Computed values

According to HISS, the IrCo7Ni2 (100) surface (C2/m) (18.7 Å slab) (remark: doubtful) has a WF of 4.54 eV. At the MS0 level, the NbCr2 (10-10) surface (P63/mmc) (12.6 Å slab) shows a WF of 4.04 eV. According to PBEsol, the Hf3TaNb2C6 (010) surface (C2/m) (9.6 Å slab) has a WF of 3.73 eV. At the r²SCAN level, the Ca5Zn4Ga (101) surface (P4/mmm) (10.6 Å slab) shows a WF of 3.07 eV. At the BEEF-vdW level, the (111) surface of Pd2P (Fm-3m) (16.3 Å film) shows a WF of 4.61 eV. According to HSE06, the (10-10) surface of Mg3Ru2PtSn3 (P-62m) (12.9 Å film) has a WF of 4.10 eV. At the PBEsol level, the Ti2Pt2GaSb (110) surface (I-42d) (4.3 Å slab) shows a WF of 4.25 eV. According to r²SCAN, a (110) film of ThAu2In (~12 Å thick) has a WF of 4.01 eV. According to r2SCAN+rVV10, As substituting for S (next to 2 Mo and 1 W) in a sheet of WMoS2Se2 (1 in 12) (remark: doubtful: the cell isn't fully relaxed) has a WF of 5.40 eV. At the optPBE-vdW level, a neutral vanadium vacancy in a sheet of VSe2 (supercell size: 36 atoms) shows a WF of 5.17 eV. According to BLYP, the YCoGa (10-10) surface (P-62m) (17.9 Å slab) has a WF of 2.17 eV. At the r²SCAN level, the AgAu3Sn (110) surface (C2/c) (9.1 Å slab) shows a WF of 4.65 eV.